Within scalar-relativistic r²SCAN, a neutral Na atom interacting with a neutral Cr atom in vacuum (lowest electronic state located, positive if the negative end points away from Cr) is found to have a dipole moment at R = 0.45 Å of 3.06 D, a dipole moment at R = 0.5 Å of 2.81 D, a dipole moment at R = 0.6 Å of 1.96 D, a dipole moment at R = 0.7 Å of 0.77 D, a dipole moment at R = 0.8 Å of -0.26 D and a dipole moment at R = 0.9 Å of -1.40 D.